formula & case & functional & remark & ¹⁷O quadrupolar coupling constant C_Q [MHz] \\
\hline
amorphous InGaZnO4 & O atom (bonded to 2 In, 1 Ga and 1 Zn; 2.93 Å from the defect) at an O vacancy holding one H (charge -1; as H on metal; the missing O was bonded to 1 In, 1 Ga and 1 Zn; nearest metals Zn at 2.0 Å, In at 2.1 Å, Ga at 2.2 Å, Ga at 2.6 Å and Ga at 2.9 Å) & HSE06 on r2SCAN geometries & such values missed their lab check; a learned potential made the glass; it may ionize in a larger cell; metals trap two of the electrons, and in HSE06 such forms are almost never as stable as charge +1; the sign means little, as η is near 1 & -2.67 \\